When a nanosheet of HfSn2S3Se3 in R3 (2-layer) is calculated with r2SCAN+D3(BJ)-ATM (remark: doubtful), the ionization potential is 6.25 eV. When a (100)-oriented surface of MgCdSSe in Pmn21 (4.2 Å slab) is calculated with BLYP, the ionization potential is 5.98 eV. When the (11-20) surface of RbAmO2F2 in R-3m (4.2 Å film) is calculated with r2SCAN meta-GGA, the ionization potential is 4.11 eV. We ran r2SCAN+SOC on a (11-20)-oriented surface of W2MoSiC4 in P3m1 (4.7 Å slab) and found that its ionization potential is 4.65 eV. We ran HSE06 hybrid DFT on a (10-10)-oriented surface of Cd2HgO3 in R-3m (5.9 Å slab) and found that its ionization potential is 5.69 eV. When a sheet of InGaSe2 in P3m1 (3 layers) is calculated with DFT-LDA (remark: doubtful), the ionization potential is 5.53 eV. We ran HISS on the (0001) surface of Cs2ThI6 in P-3m1 (6.8 Å film) and found that its ionization potential is 6.96 eV. When the (100) surface of Al5AsSb4 in Imm2 (6.4 Å film) is calculated with HSE06 hybrid DFT, the ionization potential is 5.43 eV. When the (110) surface of CdGaNO in Pca21 (8.9 Å film) is calculated with r2SCAN meta-GGA, the ionization potential is 5.48 eV. We ran DFT (PBEsol) on a (100)-oriented surface of In2PAs in Pca21 (10.9 Å slab) and found that its ionization potential is 4.90 eV. When a (110)-oriented surface of Cs2MnCl6 in Fm-3m (14.3 Å slab) is calculated with vdW-DF2, the ionization potential is 7.11 eV. When a (11-20)-oriented surface of BeZn2Se2Te in P3m1 (6.0 Å slab) is calculated with HSE12s, the ionization potential is 6.27 eV.